Relaxed structures from a DFT study of these cases:
- MoCl5 adsorbed on a full inhibitor layer of diethyl disulfide (bound by Et2S2 → 2 C2H5S*; 2.8 per nm²) on bare TiN(100)
- the reaction [C2H5S]* + MoCl5 → Cl* + [C2H5S]MoCl4* at a full inhibitor layer of diethyl disulfide (bound by Et2S2 → 2 C2H5S*; 2.8 per nm²) on bare TiN(100)
- the reaction MoCl5 → MoCl4* + Cl* at a full inhibitor layer of diethyl disulfide (bound by Et2S2 → 2 C2H5S*; 2.8 per nm²) on bare TiN(100)
- MoCl5 adsorbed on a full inhibitor layer of diethyl disulfide (bound by Et2S2 → 2 C2H5S*; 2.8 per nm²), less one molecule per cell, on bare TiN(100)
- the reaction [C2H5S]* + MoCl5 → Cl* + [C2H5S]MoCl4* at a full inhibitor layer of diethyl disulfide (bound by Et2S2 → 2 C2H5S*; 2.8 per nm²), less one molecule per cell, on bare TiN(100)

They can include metastable forms and reference structures, such as a clean host or a free molecule. Learned potentials proposed many of the starting structures, and made any amorphous part.

A slab (C16Cl5H40MoN80S8Ti80, net moment 2 μB), relaxed in r2SCAN+rVV10 with the first 80 atoms held:
230
Lattice="13.3585 0 0 0 13.3585 0 0 0 27.5" pbc="T T F"
N 0 0 6
N 6.679 0 6
Ti 4.676 0.668 6
Ti 11.355 0.668 6
N 2.672 1.336 6
N 9.351 1.336 6
Ti 0.668 2.004 6
Ti 7.347 2.004 6
N 5.343 2.672 6
N 12.023 2.672 6
Ti 3.34 3.34 6
Ti 10.019 3.34 6
N 1.336 4.008 6
N 8.015 4.008 6
Ti 6.011 4.676 6
Ti 12.691 4.676 6
N 4.008 5.343 6
N 10.687 5.343 6
Ti 2.004 6.011 6
Ti 8.683 6.011 6
N 0 6.679 6
N 6.679 6.679 6
Ti 4.676 7.347 6
Ti 11.355 7.347 6
N 2.672 8.015 6
N 9.351 8.015 6
Ti 0.668 8.683 6
Ti 7.347 8.683 6
N 5.343 9.351 6
N 12.023 9.351 6
Ti 3.34 10.019 6
Ti 10.019 10.019 6
N 1.336 10.687 6
N 8.015 10.687 6
Ti 6.011 11.355 6
Ti 12.691 11.355 6
N 4.008 12.023 6
N 10.687 12.023 6
Ti 2.004 12.691 6
Ti 8.683 12.691 6
Ti 0 0 8.112
Ti 6.679 0 8.112
N 4.676 0.668 8.112
N 11.355 0.668 8.112
Ti 2.672 1.336 8.112
Ti 9.351 1.336 8.112
N 0.668 2.004 8.112
N 7.347 2.004 8.112
Ti 5.343 2.672 8.112
Ti 12.023 2.672 8.112
N 3.34 3.34 8.112
N 10.019 3.34 8.112
Ti 1.336 4.008 8.112
Ti 8.015 4.008 8.112
N 6.011 4.676 8.112
N 12.691 4.676 8.112
Ti 4.008 5.343 8.112
Ti 10.687 5.343 8.112
N 2.004 6.011 8.112
N 8.683 6.011 8.112
Ti 0 6.679 8.112
Ti 6.679 6.679 8.112
N 4.676 7.347 8.112
N 11.355 7.347 8.112
Ti 2.672 8.015 8.112
Ti 9.351 8.015 8.112
N 0.668 8.683 8.112
N 7.347 8.683 8.112
Ti 5.343 9.351 8.112
Ti 12.023 9.351 8.112
N 3.34 10.019 8.112
N 10.019 10.019 8.112
Ti 1.336 10.687 8.112
Ti 8.015 10.687 8.112
N 6.011 11.355 8.112
N 12.691 11.355 8.112
Ti 4.008 12.023 8.112
Ti 10.687 12.023 8.112
N 2.004 12.691 8.112
N 8.683 12.691 8.112
Ti 4.651 0.673 10.211
Ti 11.321 0.66 10.216
Ti 0.692 1.998 10.198
Ti 7.376 1.969 10.227
N 5.353 2.685 10.247
N 12.028 2.667 10.225
Ti 9.991 3.302 10.205
Ti 3.325 3.377 10.229
Ti 6.053 4.715 10.23
Ti 12.732 4.671 10.227
N 10.693 5.333 10.249
Ti 2.024 6.017 10.232
Ti 4.674 7.338 10.225
Ti 11.313 7.371 10.229
Ti 7.383 8.619 10.23
Ti 0.653 8.684 10.236
N 5.351 9.353 10.24
Ti 3.317 10.035 10.228
Ti 10.022 10.019 10.222
N 8.011 10.686 10.244
Ti 12.683 11.33 10.24
Ti 5.999 11.386 10.2
Ti 8.691 12.732 10.223
N 13.356 13.345 10.245
N 6.669 0.004 10.255
N 2.67 1.346 10.259
N 9.352 1.331 10.28
N 1.345 4.011 10.273
N 8.021 3.995 10.258
N 4.025 5.351 10.256
Ti 8.67 6.015 10.252
N 6.682 6.679 10.299
N 13.354 6.679 10.257
N 2.667 8.025 10.274
N 9.35 8.01 10.284
N 12.011 9.346 10.264
N 1.33 10.685 10.285
N 4.009 12.032 10.269
N 10.683 12.021 10.26
Ti 2.022 12.682 10.258
N 0.607 1.965 12.215
Ti 5.332 2.686 12.219
Ti 12.043 2.668 12.201
Ti 10.716 5.33 12.223
Ti 5.338 9.36 12.207
Ti 8.012 10.687 12.209
N 6.03 11.31 12.248
Ti 0.02 13.316 12.235
N 4.626 0.743 12.25
N 11.383 0.699 12.265
N 7.319 1.953 12.317
N 10.083 3.319 12.252
N 3.407 3.385 12.283
N 6.079 4.638 12.293
N 8.717 5.949 12.315
Ti 0.015 6.642 12.261
N 11.344 7.277 12.295
N 4.667 7.414 12.288
N 0.593 8.651 12.27
N 7.337 8.72 12.318
N 3.411 10.066 12.266
N 9.968 10.067 12.269
N 8.623 12.691 12.307
Ti 2.635 1.367 12.372
Ti 8.044 3.937 12.368
Ti 1.377 3.986 12.399
N 12.702 4.657 12.392
Ti 4.005 5.402 12.377
N 2.014 6.019 12.378
Ti 2.628 8.049 12.402
Ti 11.981 9.356 12.378
Ti 1.361 10.654 12.403
N 12.684 11.348 12.395
Ti 4.032 12.08 12.363
Ti 10.685 12.075 12.375
N 2.008 12.697 12.442
Ti 6.663 13.338 12.375
Ti 9.358 1.318 12.7
Ti 6.663 6.631 12.661
Ti 9.356 8.02 12.683
S 2.057 2.657 14.492
S 1.872 9.188 14.507
H 13.083 2.068 14.601
S 8.532 2.895 14.604
S 4.894 5.993 14.585
S 8.092 7.141 14.637
S 10.791 9.028 14.557
S 5.609 12.679 14.557
S 10.391 13.204 14.587
H 5.784 3.778 14.7
H 10.721 3.895 14.668
H 4.566 1.471 14.789
H 4.147 9.907 14.807
H 6.749 9.116 14.936
H 11.405 6.749 14.973
H 8.334 12.022 14.954
H 0.986 13.29 15.169
C 0.556 2.056 15.325
C 5.268 0.904 15.411
H 6.214 1.45 15.442
C 9.909 3.797 15.404
C 5.277 4.42 15.433
Cl 0.869 5.721 15.54
C 3.329 9.646 15.495
H 9.531 4.801 15.613
C 11.488 7.673 15.556
C 7.437 8.564 15.587
C 9.174 12.297 15.6
H 4.309 3.977 15.681
H 12.547 7.898 15.686
H 8.301 9.208 15.773
C 0.713 0.674 15.927
H 9.682 11.38 15.907
H 2.753 11.687 15.883
H 3.616 8.743 16.039
H 0.338 2.799 16.094
H 13.138 0.353 16.394
H 7.089 5.049 16.444
C 3.043 10.794 16.441
H 8.203 0.658 16.487
H 10.805 2.13 16.456
H 1.496 0.681 16.687
C 10.421 3.129 16.667
C 6.136 4.57 16.673
H 5.886 7.539 16.697
H 3.761 0.183 16.785
C 4.698 0.737 16.806
H 9.764 7.259 16.808
C 8.682 13.088 16.798
C 10.816 7.533 16.908
C 6.758 8.163 16.882
H 3.937 11.033 17.02
H 6.342 3.58 17.087
H 11.227 3.727 17.101
H 2.24 10.528 17.13
H 4.493 1.719 17.241
H 9.626 3.042 17.409
H 5.615 5.151 17.434
H 6.428 9.06 17.412
H 7.953 12.493 17.354
H 5.395 0.205 17.456
H 11.324 6.76 17.488
H 7.44 7.616 17.535
H 10.891 8.461 17.476
H 9.504 13.336 17.471
Cl 2.422 3.775 17.745
Mo 1.528 5.996 17.732
Cl 0.714 8.233 17.768
Cl 3.572 6.802 18.304
Cl 0.028 5.4 19.307

A slab (C16Cl5H40MoN80S8Ti80, net moment 2.6 μB), relaxed in r2SCAN+rVV10 with the first 80 atoms held:
230
Lattice="13.3585 0 0 0 13.3585 0 0 0 27.5" pbc="T T F"
N 0 0 6
N 6.679 0 6
Ti 4.676 0.668 6
Ti 11.355 0.668 6
N 2.672 1.336 6
N 9.351 1.336 6
Ti 0.668 2.004 6
Ti 7.347 2.004 6
N 5.343 2.672 6
N 12.023 2.672 6
Ti 3.34 3.34 6
Ti 10.019 3.34 6
N 1.336 4.008 6
N 8.015 4.008 6
Ti 6.011 4.676 6
Ti 12.691 4.676 6
N 4.008 5.343 6
N 10.687 5.343 6
Ti 2.004 6.011 6
Ti 8.683 6.011 6
N 0 6.679 6
N 6.679 6.679 6
Ti 4.676 7.347 6
Ti 11.355 7.347 6
N 2.672 8.015 6
N 9.351 8.015 6
Ti 0.668 8.683 6
Ti 7.347 8.683 6
N 5.343 9.351 6
N 12.023 9.351 6
Ti 3.34 10.019 6
Ti 10.019 10.019 6
N 1.336 10.687 6
N 8.015 10.687 6
Ti 6.011 11.355 6
Ti 12.691 11.355 6
N 4.008 12.023 6
N 10.687 12.023 6
Ti 2.004 12.691 6
Ti 8.683 12.691 6
Ti 0 0 8.112
Ti 6.679 0 8.112
N 4.676 0.668 8.112
N 11.355 0.668 8.112
Ti 2.672 1.336 8.112
Ti 9.351 1.336 8.112
N 0.668 2.004 8.112
N 7.347 2.004 8.112
Ti 5.343 2.672 8.112
Ti 12.023 2.672 8.112
N 3.34 3.34 8.112
N 10.019 3.34 8.112
Ti 1.336 4.008 8.112
Ti 8.015 4.008 8.112
N 6.011 4.676 8.112
N 12.691 4.676 8.112
Ti 4.008 5.343 8.112
Ti 10.687 5.343 8.112
N 2.004 6.011 8.112
N 8.683 6.011 8.112
Ti 0 6.679 8.112
Ti 6.679 6.679 8.112
N 4.676 7.347 8.112
N 11.355 7.347 8.112
Ti 2.672 8.015 8.112
Ti 9.351 8.015 8.112
N 0.668 8.683 8.112
N 7.347 8.683 8.112
Ti 5.343 9.351 8.112
Ti 12.023 9.351 8.112
N 3.34 10.019 8.112
N 10.019 10.019 8.112
Ti 1.336 10.687 8.112
Ti 8.015 10.687 8.112
N 6.011 11.355 8.112
N 12.691 11.355 8.112
Ti 4.008 12.023 8.112
Ti 10.687 12.023 8.112
N 2.004 12.691 8.112
N 8.683 12.691 8.112
N 6.68 0.002 10.249
Ti 4.68 0.656 10.192
N 2.67 1.339 10.234
Ti 0.654 1.997 10.216
Ti 7.38 1.983 10.219
N 5.356 2.683 10.234
Ti 10.019 3.293 10.233
Ti 3.334 3.391 10.19
Ti 12.713 4.647 10.227
Ti 6.02 4.724 10.241
Ti 2.039 6.023 10.225
N 13.352 6.677 10.249
Ti 4.669 7.315 10.226
Ti 11.302 7.365 10.225
Ti 7.38 8.616 10.232
Ti 0.65 8.7 10.221
N 5.35 9.345 10.241
Ti 3.324 10.032 10.218
Ti 10.022 10.015 10.22
N 8.015 10.687 10.24
Ti 6.01 11.377 10.192
Ti 12.682 11.357 10.249
Ti 2.004 12.662 10.231
Ti 8.698 12.741 10.23
Ti 11.354 0.681 10.251
N 9.36 1.336 10.291
N 12.029 2.667 10.256
N 1.34 4.013 10.253
N 8.016 4 10.267
N 4.015 5.348 10.285
N 10.686 5.328 10.253
Ti 8.665 6.009 10.252
N 6.676 6.677 10.305
N 2.666 8.028 10.268
N 9.346 8.008 10.289
N 12.01 9.353 10.26
N 1.329 10.683 10.281
N 4.011 12.026 10.256
N 10.686 12.032 10.266
N 0.002 13.351 10.26
N 4.644 0.733 12.22
Ti 2.661 1.338 12.215
Ti 5.338 2.674 12.202
N 3.387 3.319 12.199
Ti 10.711 5.316 12.231
Ti 13.353 6.669 12.227
Ti 5.341 9.369 12.205
Ti 8.018 10.685 12.207
N 6.036 11.308 12.246
N 11.382 0.691 12.304
N 0.702 1.995 12.292
N 7.313 1.952 12.29
N 10.065 3.328 12.295
N 8.703 5.95 12.318
N 2.001 6.061 12.33
N 11.347 7.28 12.303
N 4.644 7.402 12.272
N 0.591 8.657 12.257
N 7.328 8.726 12.322
N 3.411 10.066 12.274
N 9.97 10.067 12.264
N 2.047 12.685 12.343
N 8.632 12.7 12.312
Ti 12.059 2.649 12.378
Ti 1.351 4.006 12.356
Ti 8.017 3.963 12.388
N 6.023 4.641 12.35
N 12.711 4.683 12.36
Ti 2.642 8.057 12.382
Ti 11.982 9.366 12.369
Ti 1.356 10.647 12.399
N 12.677 11.336 12.358
Ti 4.039 12.065 12.351
Ti 10.688 12.095 12.366
Ti 0.053 13.317 12.369
Ti 6.651 13.339 12.359
Ti 9.319 1.36 12.705
Ti 3.936 5.324 12.661
Ti 6.641 6.664 12.662
Ti 9.373 8.018 12.674
S 2.588 3.918 14.51
S 10.78 9.075 14.548
S 1.839 9.177 14.517
S 5.475 12.682 14.527
H 4.676 1.592 14.594
S 8.252 2.945 14.619
S 4.944 6.355 14.627
S 8.106 7.17 14.638
S 10.232 13.187 14.678
Cl 12.312 2.672 14.814
H 8.244 11.914 14.753
Cl 0.417 13.052 14.765
H 9.731 4.82 14.981
H 7.566 9.495 14.964
H 3.916 10.305 14.985
H 13.303 5.221 15.1
H 1.141 6.556 15.138
H 12.132 7.167 15.088
C 4.986 0.87 15.365
C 8.973 12.17 15.531
C 9.406 3.975 15.601
H 6.411 4.735 15.596
C 7.448 8.597 15.58
C 3.217 9.71 15.584
C 0.745 5.691 15.677
C 11.444 7.792 15.66
H 6.377 8.415 15.698
H 5.892 1.267 15.827
H 10.265 3.352 15.812
H 9.508 11.266 15.828
H 2.957 0.317 15.901
H 4.725 4.322 15.863
C 5.445 5.141 15.896
H 3.734 8.799 15.898
C 1.83 4.682 15.977
H 10.596 7.166 15.956
Mo 12.075 0.62 16.309
H 7.921 0.466 16.447
C 3.869 0.687 16.371
H 2.169 11.395 16.464
H 1.433 3.838 16.55
H 2.639 5.136 16.555
H 0.31 6.057 16.609
H 12.993 8.999 16.568
H 8.063 5.245 16.745
C 8.283 12.829 16.704
H 3.624 1.644 16.837
H 9.179 9.047 16.802
C 2.715 10.505 16.777
C 8.805 4.467 16.904
C 12.124 8.413 16.867
C 8.131 8.775 16.924
H 7.426 12.216 16.996
H 4.157 13.348 17.158
C 5.494 5.78 17.272
H 6.221 6.593 17.312
H 11.446 9.079 17.401
H 2.046 9.905 17.395
H 3.559 10.821 17.396
Cl 11.896 11.911 17.353
H 8.356 3.642 17.458
H 9.606 4.878 17.525
H 8.081 7.864 17.523
H 7.641 9.577 17.482
Cl 0.546 1.392 17.583
H 4.522 6.189 17.554
H 12.445 7.632 17.56
H 8.96 12.923 17.551
Cl 10.592 1.727 17.721
H 5.781 5.038 18.02

A slab (C16Cl5H40MoN80S8Ti80, net moment 2 μB), relaxed in r2SCAN+rVV10 with the first 80 atoms held:
230
Lattice="13.3585 0 0 0 13.3585 0 0 0 27.5" pbc="T T F"
N 0 0 6
N 6.679 0 6
Ti 4.676 0.668 6
Ti 11.355 0.668 6
N 2.672 1.336 6
N 9.351 1.336 6
Ti 0.668 2.004 6
Ti 7.347 2.004 6
N 5.343 2.672 6
N 12.023 2.672 6
Ti 3.34 3.34 6
Ti 10.019 3.34 6
N 1.336 4.008 6
N 8.015 4.008 6
Ti 6.011 4.676 6
Ti 12.691 4.676 6
N 4.008 5.343 6
N 10.687 5.343 6
Ti 2.004 6.011 6
Ti 8.683 6.011 6
N 0 6.679 6
N 6.679 6.679 6
Ti 4.676 7.347 6
Ti 11.355 7.347 6
N 2.672 8.015 6
N 9.351 8.015 6
Ti 0.668 8.683 6
Ti 7.347 8.683 6
N 5.343 9.351 6
N 12.023 9.351 6
Ti 3.34 10.019 6
Ti 10.019 10.019 6
N 1.336 10.687 6
N 8.015 10.687 6
Ti 6.011 11.355 6
Ti 12.691 11.355 6
N 4.008 12.023 6
N 10.687 12.023 6
Ti 2.004 12.691 6
Ti 8.683 12.691 6
Ti 0 0 8.112
Ti 6.679 0 8.112
N 4.676 0.668 8.112
N 11.355 0.668 8.112
Ti 2.672 1.336 8.112
Ti 9.351 1.336 8.112
N 0.668 2.004 8.112
N 7.347 2.004 8.112
Ti 5.343 2.672 8.112
Ti 12.023 2.672 8.112
N 3.34 3.34 8.112
N 10.019 3.34 8.112
Ti 1.336 4.008 8.112
Ti 8.015 4.008 8.112
N 6.011 4.676 8.112
N 12.691 4.676 8.112
Ti 4.008 5.343 8.112
Ti 10.687 5.343 8.112
N 2.004 6.011 8.112
N 8.683 6.011 8.112
Ti 0 6.679 8.112
Ti 6.679 6.679 8.112
N 4.676 7.347 8.112
N 11.355 7.347 8.112
Ti 2.672 8.015 8.112
Ti 9.351 8.015 8.112
N 0.668 8.683 8.112
N 7.347 8.683 8.112
Ti 5.343 9.351 8.112
Ti 12.023 9.351 8.112
N 3.34 10.019 8.112
N 10.019 10.019 8.112
Ti 1.336 10.687 8.112
Ti 8.015 10.687 8.112
N 6.011 11.355 8.112
N 12.691 11.355 8.112
Ti 4.008 12.023 8.112
Ti 10.687 12.023 8.112
N 2.004 12.691 8.112
N 8.683 12.691 8.112
Ti 4.652 0.671 10.21
Ti 11.319 0.66 10.208
Ti 0.695 2.002 10.197
Ti 7.378 1.97 10.219
N 5.353 2.685 10.244
N 12.028 2.667 10.221
Ti 9.994 3.305 10.205
Ti 3.326 3.376 10.225
Ti 6.053 4.717 10.232
Ti 12.723 4.674 10.23
Ti 2.022 6.018 10.235
Ti 4.675 7.337 10.221
Ti 11.312 7.363 10.24
Ti 7.384 8.617 10.23
Ti 0.654 8.686 10.235
N 5.351 9.351 10.236
Ti 3.314 10.033 10.227
Ti 10.024 10.015 10.218
N 8.012 10.686 10.242
Ti 12.683 11.331 10.245
Ti 6 11.385 10.195
Ti 8.692 12.731 10.223
N -0.001 13.347 10.244
N 6.67 0.003 10.254
N 2.672 1.345 10.258
N 9.352 1.331 10.268
N 1.343 4.011 10.274
N 8.021 3.996 10.259
N 10.691 5.333 10.254
N 4.025 5.351 10.255
Ti 8.676 6.014 10.255
N 6.684 6.679 10.296
N 13.353 6.68 10.259
N 2.667 8.026 10.276
N 9.351 8.008 10.289
N 12.011 9.345 10.264
N 1.329 10.686 10.285
N 4.009 12.03 10.267
N 10.683 12.021 10.265
Ti 2.023 12.681 10.256
N 0.612 1.967 12.216
Ti 5.331 2.686 12.215
Ti 12.037 2.664 12.194
Ti 5.339 9.358 12.204
Ti 8.01 10.684 12.207
N 6.032 11.308 12.236
Ti 0.025 13.322 12.234
N 4.631 0.743 12.258
N 11.383 0.698 12.251
N 7.319 1.951 12.294
N 10.073 3.308 12.255
N 3.405 3.387 12.285
N 6.079 4.634 12.292
Ti 10.712 5.322 12.253
N 8.709 5.949 12.321
Ti 0.014 6.643 12.266
N 11.344 7.281 12.321
N 4.669 7.417 12.279
N 0.594 8.655 12.276
N 7.337 8.72 12.318
N 3.41 10.064 12.269
N 9.965 10.066 12.26
N 8.627 12.692 12.316
Ti 2.645 1.367 12.371
Ti 8.045 3.934 12.365
Ti 1.369 3.975 12.4
N 12.705 4.652 12.373
Ti 4.003 5.402 12.374
N 2.014 6.02 12.373
Ti 2.628 8.057 12.408
Ti 11.984 9.362 12.381
Ti 1.36 10.655 12.404
N 12.685 11.355 12.396
Ti 4.034 12.076 12.359
Ti 10.68 12.082 12.375
N 2.01 12.699 12.441
Ti 6.66 13.34 12.373
Ti 9.358 1.323 12.725
Ti 6.671 6.629 12.674
Ti 9.366 8.023 12.69
S 2.07 2.61 14.516
S 1.888 9.19 14.534
S 5.626 12.619 14.545
H 13.195 1.726 14.571
S 8.4 2.755 14.599
H 11.408 3.914 14.575
H 10.147 5.216 14.591
S 4.908 6.039 14.555
S 10.803 9.148 14.566
S 10.42 13.328 14.59
S 8.095 7.166 14.652
H 5.719 3.798 14.758
H 6.696 9.106 14.93
H 4 10.298 14.852
H 4.481 1.333 14.956
H 11.714 7.01 15.118
C 10.65 4.425 15.173
H 8.611 11.857 15.174
C 0.621 1.869 15.331
H 1.365 13.186 15.316
Cl 0.716 5.689 15.441
C 5.238 0.767 15.506
H 6.154 1.363 15.541
C 5.235 4.488 15.461
C 3.373 9.657 15.481
C 7.418 8.596 15.579
H 4.25 4.089 15.716
C 11.599 7.941 15.675
H 3.902 8.724 15.687
H 8.265 9.271 15.729
C 9.177 12.615 15.721
C 9.629 3.467 15.751
H 12.603 8.324 15.876
H 8.478 0.058 15.976
C 0.936 0.552 16.016
H 0.247 2.603 16.049
H 11.191 4.912 15.984
H 10.136 2.629 16.234
H 0.022 0.125 16.436
H 9.033 3.977 16.51
H 7.046 5.125 16.461
H 2.427 11.264 16.583
C 6.09 4.657 16.701
H 10.555 11.255 16.679
H 1.646 0.705 16.83
H 9.835 7.304 16.758
H 5.919 7.555 16.755
C 3.01 10.361 16.775
C 4.745 0.45 16.906
C 6.781 8.205 16.899
H 3.852 13.184 16.878
C 10.825 7.717 16.961
C 9.839 12.03 16.956
H 6.287 3.674 17.139
H 3.921 10.648 17.306
H 4.495 1.378 17.428
H 5.572 5.264 17.443
Cl 3.165 6.757 17.435
H 6.44 9.108 17.412
H 2.433 9.699 17.421
H 7.495 7.696 17.548
H 10.706 8.647 17.52
H 10.365 12.8 17.521
H 5.509 13.283 17.483
H 11.363 7.009 17.596
H 9.084 11.583 17.608
Mo 1.226 5.402 17.669
Cl 12.614 4.055 17.967
Cl 2.512 3.618 18.225
Cl 0.438 6.84 19.222

A slab (C16H40N80S8Ti80), relaxed in r2SCAN+rVV10 with the first 80 atoms held:
224
Lattice="13.3585 0 0 0 13.3585 0 0 0 25" pbc="T T F"
N 0 0 6
N 6.679 0 6
Ti 4.676 0.668 6
Ti 11.355 0.668 6
N 2.672 1.336 6
N 9.351 1.336 6
Ti 0.668 2.004 6
Ti 7.347 2.004 6
N 5.343 2.672 6
N 12.023 2.672 6
Ti 3.34 3.34 6
Ti 10.019 3.34 6
N 1.336 4.008 6
N 8.015 4.008 6
Ti 6.011 4.676 6
Ti 12.691 4.676 6
N 4.008 5.343 6
N 10.687 5.343 6
Ti 2.004 6.011 6
Ti 8.683 6.011 6
N 0 6.679 6
N 6.679 6.679 6
Ti 4.676 7.347 6
Ti 11.355 7.347 6
N 2.672 8.015 6
N 9.351 8.015 6
Ti 0.668 8.683 6
Ti 7.347 8.683 6
N 5.343 9.351 6
N 12.023 9.351 6
Ti 3.34 10.019 6
Ti 10.019 10.019 6
N 1.336 10.687 6
N 8.015 10.687 6
Ti 6.011 11.355 6
Ti 12.691 11.355 6
N 4.008 12.023 6
N 10.687 12.023 6
Ti 2.004 12.691 6
Ti 8.683 12.691 6
Ti 0 0 8.112
Ti 6.679 0 8.112
N 4.676 0.668 8.112
N 11.355 0.668 8.112
Ti 2.672 1.336 8.112
Ti 9.351 1.336 8.112
N 0.668 2.004 8.112
N 7.347 2.004 8.112
Ti 5.343 2.672 8.112
Ti 12.023 2.672 8.112
N 3.34 3.34 8.112
N 10.019 3.34 8.112
Ti 1.336 4.008 8.112
Ti 8.015 4.008 8.112
N 6.011 4.676 8.112
N 12.691 4.676 8.112
Ti 4.008 5.343 8.112
Ti 10.687 5.343 8.112
N 2.004 6.011 8.112
N 8.683 6.011 8.112
Ti 0 6.679 8.112
Ti 6.679 6.679 8.112
N 4.676 7.347 8.112
N 11.355 7.347 8.112
Ti 2.672 8.015 8.112
Ti 9.351 8.015 8.112
N 0.668 8.683 8.112
N 7.347 8.683 8.112
Ti 5.343 9.351 8.112
Ti 12.023 9.351 8.112
N 3.34 10.019 8.112
N 10.019 10.019 8.112
Ti 1.336 10.687 8.112
Ti 8.015 10.687 8.112
N 6.011 11.355 8.112
N 12.691 11.355 8.112
Ti 4.008 12.023 8.112
Ti 10.687 12.023 8.112
N 2.004 12.691 8.112
N 8.683 12.691 8.112
Ti 4.651 0.672 10.214
Ti 11.321 0.66 10.21
Ti 0.693 2 10.196
Ti 7.375 1.969 10.224
N 5.353 2.685 10.245
N 12.027 2.665 10.22
Ti 9.992 3.299 10.204
Ti 3.326 3.377 10.231
Ti 6.05 4.716 10.234
Ti 12.726 4.669 10.228
N 10.691 5.331 10.247
Ti 2.026 6.016 10.235
N 13.354 6.68 10.247
Ti 4.674 7.336 10.226
Ti 11.311 7.369 10.224
Ti 7.382 8.619 10.232
Ti 0.654 8.689 10.229
N 5.351 9.351 10.238
Ti 3.32 10.035 10.225
Ti 10.025 10.018 10.224
N 8.013 10.684 10.246
Ti 12.684 11.333 10.244
Ti 5.999 11.384 10.198
Ti 8.69 12.73 10.224
N 0 13.347 10.244
N 6.667 0.002 10.256
N 2.671 1.347 10.262
N 9.351 1.329 10.274
N 1.344 4.012 10.263
N 8.019 3.995 10.259
N 4.025 5.35 10.255
Ti 8.672 6.014 10.251
N 6.683 6.678 10.304
N 2.668 8.025 10.268
N 9.35 8.01 10.293
N 12.014 9.347 10.254
N 1.331 10.687 10.283
N 4.009 12.032 10.267
N 10.683 12.019 10.262
Ti 2.023 12.683 10.264
N 0.617 1.971 12.227
Ti 5.332 2.687 12.216
Ti 12.036 2.662 12.191
Ti 10.714 5.319 12.228
Ti 0.009 6.652 12.236
Ti 5.336 9.356 12.205
Ti 8.011 10.68 12.21
N 6.03 11.309 12.245
Ti 0.027 13.318 12.232
N 4.632 0.744 12.263
N 11.384 0.697 12.26
N 7.318 1.954 12.298
N 10.073 3.313 12.264
N 3.398 3.384 12.299
N 6.074 4.639 12.303
N 8.718 5.946 12.314
N 11.35 7.277 12.295
N 4.67 7.412 12.293
N 0.602 8.657 12.278
N 7.335 8.719 12.321
N 3.403 10.063 12.274
N 9.971 10.059 12.289
N 8.624 12.69 12.316
Ti 2.638 1.389 12.366
Ti 8.051 3.936 12.357
Ti 1.362 3.99 12.373
N 12.699 4.658 12.393
Ti 4.006 5.4 12.373
N 2.005 6.021 12.392
Ti 2.627 8.049 12.389
Ti 11.994 9.368 12.364
Ti 1.362 10.653 12.385
N 12.685 11.354 12.397
Ti 4.027 12.081 12.36
Ti 10.682 12.078 12.365
N 2.009 12.701 12.445
Ti 6.657 13.337 12.369
Ti 6.675 6.638 12.647
Ti 9.354 1.312 12.707
Ti 9.383 8.013 12.657
H 13.093 1.913 14.595
S 2.004 2.719 14.576
S 8.387 2.715 14.611
H 11.373 3.733 14.646
S 4.877 6 14.607
S 8.132 7.156 14.642
S 10.944 9.044 14.59
S 1.925 9.125 14.568
S 5.583 12.619 14.561
S 10.398 13.288 14.602
H 5.829 3.81 14.752
H 10.245 5.115 14.833
H 4.099 10.118 14.819
H 4.456 1.356 14.897
H 11.93 6.875 14.899
H 6.786 9.13 14.93
H 8.538 11.837 15.061
H 1.19 13.275 15.152
C 0.533 1.973 15.349
C 10.689 4.24 15.329
C 5.19 0.79 15.478
H 6.111 1.377 15.525
C 5.267 4.435 15.456
C 11.842 7.767 15.532
C 3.435 9.56 15.489
C 7.51 8.607 15.566
H 4.312 3.945 15.657
H 12.851 8.153 15.695
H 8.372 9.267 15.701
C 9.096 12.565 15.656
C 9.603 3.313 15.837
H 3.927 8.62 15.752
H 8.396 0.01 15.901
C 0.798 0.591 15.921
H 0.186 2.661 16.123
H 11.286 4.619 16.161
H 13.235 0.159 16.317
H 10.047 2.418 16.282
H 7.01 5.142 16.519
H 2.585 11.296 16.452
H 9.013 3.816 16.605
H 10.378 11.132 16.641
H 1.538 0.639 16.722
C 6.076 4.618 16.726
H 10.167 7.013 16.681
C 3.129 10.389 16.723
C 11.158 7.439 16.849
H 6.027 7.586 16.766
H 3.754 13.266 16.833
C 4.655 0.52 16.872
C 6.888 8.24 16.901
C 9.674 11.923 16.903
H 6.317 3.641 17.156
H 4.056 10.684 17.22
H 4.405 1.463 17.366
H 11.755 6.719 17.416
H 6.556 9.148 17.411
H 2.518 9.827 17.43
H 5.519 5.191 17.469
H 7.609 7.731 17.544
H 11.045 8.337 17.458
H 8.87 11.485 17.502
H 10.194 12.659 17.519
H 5.393 13.354 17.482
